Simulation summary

I-covered Nb(110) at a coverage of 6.5 I atoms/nm², starting from the clean surface, reaction HI(g) → I(surface) + 1/2 H2(g), 0.92 nm^2 surface supercell | r2SCAN+rVV10 (remark: this method missed its lab check) | mean reaction energy (from zero up to this coverage) -2.89 eV
initially bare Au(111), after adsorbing 13.7 F per nm², reaction HF(g) → F(surface) + 1/2 H2(g), 0.87 nm² cell | RPBE//r2SCAN+rVV10 (remark: r2SCAN+rVV10 missed its lab check; a rebuilt layer, which a real surface needn't reach) | mean reaction energy (from zero up to this coverage) 1.39 eV
initially clean α-Al2O3(1-102) after 1:2 replacement of oxygen by chlorine (6.6 O nm⁻² replaced), reaction O(surface) + Cl2(g) → 2 Cl(surface) + 1/2 O2(g), 1.22 nm^2 surface supercell | r2SCAN+rVV10 (remark: not checked against measurements; a rebuilt layer, which a real surface needn't reach) | mean reaction energy (from zero up to this coverage) -0.08 eV
initially bare Al(100), after adsorbing 12.6 Br per nm², reaction HBr(g) → Br(surface) + 1/2 H2(g), 1.27 nm² cell | r2SCAN+rVV10 (remark: this method missed its lab check; a rebuilt layer, which a real surface needn't reach) | mean reaction energy (from zero up to this coverage) -1.42 eV
GaN(0001) with 75% of the surface Ga atoms terminated by NH2 and 25% by NH3, after adsorption of 7.6 HF/nm², reaction HF(g) → HF(surface, split or whole), 1.05 nm^2 surface supercell | HSE06//r2SCAN+rVV10 (remark: not checked against measurements; the polar slab has an unscreened field) | mean reaction energy (from zero up to this coverage) -1.24 eV | mean reaction energy (from 5.7 per nm² up to this coverage) -1.10 eV
initially bare monoclinic WO3(001), after replacing 1.8 O per nm² by 2 Cl each, reaction O(surface) + 2 HCl(g) → 2 Cl(surface) + H2O(g), 1.08 nm² cell | r2SCAN+rVV10 (remark: not checked against measurements) | mean reaction energy (from zero up to this coverage) -0.64 eV | mean reaction energy (from 0.9 per nm² up to this coverage) -0.85 eV
initially bare bixbyite Y2O3(111), after adsorbing 0.5 HBr per nm², reaction HBr(g) → HBr(surface, split or whole), 1.94 nm² cell | rev-vdW-DF2//r2SCAN+rVV10 (remark: not checked against measurements) | mean reaction energy (from zero up to this coverage) -3.30 eV
Br-covered W(110) at a coverage of 4.7 Br atoms/nm², starting from the clean surface, reaction HBr(g) → Br(surface) + 1/2 H2(g), 0.85 nm^2 surface supercell | rev-vdW-DF2//r2SCAN+rVV10 (remark: r2SCAN+rVV10 missed its lab check) | mean reaction energy (from zero up to this coverage) -2.19 eV
Br-covered Mo(211) at a coverage of 6.2 Br atoms/nm², starting from the clean surface, reaction Br(g) → Br(surface), 0.97 nm^2 surface supercell | RPBE//r2SCAN+rVV10 (remark: r2SCAN+rVV10 missed its lab check; r2SCAN+rVV10's magnetism here may be an artefact) | mean reaction energy (from zero up to this coverage) -3.45 eV
hydroxyl-terminated monoclinic-phase ZrO2(001) carrying 7.5 bridging OH groups per nm², after 1.9 OH groups per nm² were each replaced by one Cl, reaction OH(surface) + 1/2 Cl2(g) → Cl(surface) + 1/2 O2(g) + 1/2 H2(g), 1.07 nm^2 surface supercell | rev-vdW-DF2//r2SCAN+rVV10 (remark: not checked against measurements) | mean reaction energy (from zero up to this coverage) 1.57 eV
TiO2-terminated (001) face of tetragonal SrTiO3, bare to begin with, after each of 2.5 O per nm² is replaced by 2 Cl, reaction O(surface) + Cl2(g) → 2 Cl(surface) + 1/2 O2(g), 1.21 nm^2 surface supercell | RPBE//r2SCAN+rVV10 (remark: not checked against measurements) | mean reaction energy (from zero up to this coverage) -0.72 eV
initially bare monoclinic HfO2(-111), after adsorbing 10.7 HBr per nm², reaction HBr(g) → HBr(surface, split or whole), 1.31 nm² cell | rev-vdW-DF2//r2SCAN+rVV10 (remark: not checked against measurements; a rebuilt layer, which a real surface needn't reach) | mean reaction energy (from 6.9 per nm² up to this coverage) -0.26 eV
initially bare GaAs(110), after adsorbing 1.5 Br per nm², reaction HBr(g) → Br(surface) + 1/2 H2(g), 1.35 nm² cell | RPBE//r2SCAN+rVV10 (remark: r2SCAN+rVV10 missed its lab check on metals) | mean reaction energy (from zero up to this coverage) -0.53 eV
H-passivated Ge(110) (one H per top Ge atom) in which 0.7 H/nm² have been swapped for Br, reaction H(surface) + HBr(g) → Br(surface) + H2(g), 1.36 nm^2 surface supercell | HSE06//r2SCAN+rVV10 (remark: r2SCAN+rVV10 missed its lab check on metals) | mean reaction energy (from zero up to this coverage) -0.67 eV
Cl-covered Ta(110) at a coverage of 6.5 Cl atoms/nm², starting from the clean surface, reaction Cl(g) → Cl(surface), 0.92 nm^2 surface supercell | rev-vdW-DF2//r2SCAN+rVV10 (remark: r2SCAN+rVV10 missed its lab check) | mean reaction energy (from zero up to this coverage) -4.69 eV
4H-SiC(11-20) with 14.9 Cl per nm² adsorbed onto the initially bare surface, reaction HCl(g) → Cl(surface) + 1/2 H2(g), 1.07 nm^2 surface supercell | rev-vdW-DF2//r2SCAN+rVV10 (remark: r2SCAN+rVV10 missed its lab check on metals; a rebuilt layer, which a real surface needn't reach) | mean reaction energy (from zero up to this coverage) -0.91 eV
AlN(0001):F (3 F per 4 top Al) + 1.0 HF nm⁻², reaction HF(g) → HF(surface, split or whole), 1.00 nm^2 surface supercell | rev-vdW-DF2//r2SCAN+rVV10 (remark: not checked against measurements; a rebuilt layer, which a real surface needn't reach; the polar slab has an unscreened field) | mean reaction energy (from zero up to this coverage) -1.50 eV
S-covered Ru(10-10) at a coverage of 8.7 S atoms/nm², starting from the clean surface, reaction 1/2 S2(g) → S(surface), 0.92 nm^2 surface supercell | rev-vdW-DF2//r2SCAN+rVV10 (remark: r2SCAN+rVV10 missed its lab check; r2SCAN+rVV10's magnetism here may be an artefact) | mean reaction energy (from zero up to this coverage) -3.32 eV | mean reaction energy (from 6.5 per nm² up to this coverage) -3.09 eV
initially clean Si(100)-p(2×2) with buckled dimers after adsorption of 1.7 N atoms per nm², reaction NH3(g) → N(surface) + 3/2 H2(g), 1.18 nm^2 surface supercell | rev-vdW-DF2//r2SCAN+rVV10 (remark: r2SCAN+rVV10 missed its lab check on metals; a rebuilt layer, which a real surface needn't reach) | mean reaction energy (from zero up to this coverage) -0.32 eV
bare TaN(100) in the cubic structure following fluorine adsorption, 7.8 × 10¹⁴ cm⁻² F added, reaction HF(g) → F(surface) + 1/2 H2(g), 0.77 nm^2 surface supercell | rev-vdW-DF2//r2SCAN+rVV10 (remark: not checked against measurements; r2SCAN+rVV10's magnetism here may be an artefact; the starting surface has a lower form) | mean reaction energy (from zero up to this coverage) -1.75 eV
F-adsorbed HfN(100) (θ = 9.8 F/nm², initially adsorbate-free surface), reaction HF(g) → F(surface) + 1/2 H2(g), 0.81 nm^2 surface supercell | RPBE//r2SCAN+rVV10 (remark: not checked against measurements; a rebuilt layer, which a real surface needn't reach; r2SCAN+rVV10's magnetism here may be an artefact) | mean reaction energy (from zero up to this coverage) -1.99 eV
(100) surface of Si0.5Ge0.5, reconstructed p(2×2) with buckled dimers and initially bare, after adsorbing 6.5 Cl per square nanometre, reaction 1/2 Cl2(g) → Cl(surface), 1.23 nm^2 surface supercell | RPBE//r2SCAN+rVV10 (remark: r2SCAN+rVV10 missed its lab check on metals; one random arrangement of the alloy) | mean reaction energy (from zero up to this coverage) -2.01 eV | mean reaction energy (from 4.9 per nm² up to this coverage) -1.89 eV
H-covered Rh(100) at a coverage of 3.5 H atoms/nm², starting from the clean surface, reaction H(g) → H(surface), 1.15 nm^2 surface supercell | rev-vdW-DF2//r2SCAN+rVV10 (remark: r2SCAN+rVV10 missed its lab check) | mean reaction energy (from zero up to this coverage) -2.95 eV
initially bare CoSi2(111), ending in a Si-Co-Si trilayer, after adsorbing 8.2 Br per nm², reaction HBr(g) → Br(surface) + 1/2 H2(g), 1.10 nm² cell | RPBE//r2SCAN+rVV10 (remark: not checked against measurements) | mean reaction energy (from zero up to this coverage) -0.73 eV
I-adsorbed InP(110) (θ = 2.7 I/nm², initially adsorbate-free surface), reaction 1/2 I2(g) → I(surface), 1.47 nm^2 surface supercell | RPBE//r2SCAN+rVV10 (remark: r2SCAN+rVV10 missed its lab check on metals; a rebuilt layer, which a real surface needn't reach) | mean reaction energy (from zero up to this coverage) -0.92 eV | mean reaction energy (from 1.4 per nm² up to this coverage) -1.14 eV
S-covered Ir(100) at a coverage of 13.6 S atoms/nm², starting from the clean surface, reaction S(g) → S(surface), 1.18 nm^2 surface supercell | r2SCAN+rVV10 (remark: this method missed its lab check; a rebuilt layer, which a real surface needn't reach) | mean reaction energy (from zero up to this coverage) -4.48 eV
β-Si3N4(0001) with 6.0 NH2 and 6.0 NH per nm², after adsorbing 1.3 HF per nm², reaction HF(g) → HF(surface, split or whole), 1.50 nm² cell | r2SCAN+rVV10 (remark: not checked against measurements) | mean reaction energy (from zero up to this coverage) -1.38 eV | mean reaction energy (from 0.7 per nm² up to this coverage) -1.46 eV
rearranged form of bare C54-TiSi2(001), after adsorbing 3.8 N per nm², reaction 1/2 N2(g) → N(surface), 1.57 nm^2 surface supercell | RPBE//r2SCAN+rVV10 (remark: not checked against measurements; a rebuilt layer, which a real surface needn't reach) | mean reaction energy (from zero up to this coverage) -1.05 eV | mean reaction energy (from 0.6 per nm² up to this coverage) -1.07 eV
initially bare ZrN(100), after adsorbing 19.1 F per nm², reaction 1/2 F2(g) → F(surface), 0.84 nm² cell | r2SCAN+rVV10 (remark: not checked against measurements; a rebuilt layer, which a real surface needn't reach; the slab may be too thin) | mean reaction energy (from zero up to this coverage) -4.58 eV | mean reaction energy (from 14.3 per nm² up to this coverage) -4.04 eV
Cl-covered Pd(111) at a coverage of 11.4 Cl atoms/nm², starting from the clean surface, reaction 1/2 Cl2(g) → Cl(surface), 0.79 nm^2 surface supercell | RPBE//r2SCAN+rVV10 (remark: r2SCAN+rVV10 missed its lab check; a rebuilt layer, which a real surface needn't reach; its electronic state is in doubt; r2SCAN+rVV10's magnetism here may be an artefact) | mean reaction energy (from zero up to this coverage) -0.80 eV | mean reaction energy (from 7.6 per nm² up to this coverage) -0.64 eV
initially bare NiSi(010) surface (Pnma, shortest axis b) at an adsorbed S coverage of 3.5 nm⁻², reaction H2S(g) → S(surface) + H2(g), 1.13 nm^2 surface supercell | rev-vdW-DF2//r2SCAN+rVV10 (remark: not checked against measurements; a rebuilt layer, which a real surface needn't reach; the starting surface has a lower form) | mean reaction energy (from zero up to this coverage) -1.87 eV
F-covered Ag(100) at a coverage of 9.0 F atoms/nm², starting from the clean surface, reaction F(g) → F(surface), 1.33 nm^2 surface supercell | r2SCAN+rVV10 (remark: this method missed its lab check) | mean reaction energy (from zero up to this coverage) -3.70 eV